First-principles data

Calculations on Si3Ge (space group P-4m2) in which O replaces 2.08% of the Si atoms (7.5×10²⁰ cm⁻³) (ordered (non-random) alloy, ordered array of neutral dopants, site adjacent to 2 Si and 2 Ge atoms, undoped-host r2SCAN cell, site point group C2v, SOC off) with r²SCAN (remark: not checked against measurements) yield an energy of the conduction valley at 0.33 of the way from Γ to Z relative to the band edge (undoped host) of 0.189 eV. With TASK on r²SCAN geometries, we obtain for Si3Ge (space group P-4m2) in which C replaces 1.04% of the Si atoms (3.8×10²⁰ cm⁻³) (ordered alloy, periodic neutral dopants, site beside 4 Si, r2SCAN lattice of the undoped material, site symmetry -42m, SOC not included) (remark: not checked against measurements; another form is close in energy, and other methods may prefer it) an energy of the conduction valley at 0.33 of the way from Γ to Z relative to the band edge (undoped host) of 0.254 eV and a change on doping in the energy of the conduction valley at 0.33 of the way from Γ to Z relative to the band edge of 0.021 eV.